Simulation summary

- SiMe4 adsorbed on W(110), with half a layer of O in threefold hollows (2×1), coverage 0.88 per nm², intact: r2SCAN+rVV10 shortest adsorbate-surface H(ads)···W(surf) contact (non-bonded) 2.86 Å